HSE06 predicts that MgNi3CoMnO7 (space group C2/m, #12) has an enthalpy of formation of -1.70 eV atom⁻¹. r²SCAN+rVV10 predicts that the cobalt titanium tungsten sulfide CoTiW2S6 (space group Pmmn, #59) has an enthalpy of formation of -0.98 eV atom⁻¹. r²SCAN+rVV10 gives NiSi2Sb (space group P3m1, #156) an enthalpy of formation of -0.23 eV atom⁻¹. r2SCAN gives intermetallic TaFe3 (space group P4/mmm, #123) an enthalpy of formation of 0.00 eV atom⁻¹.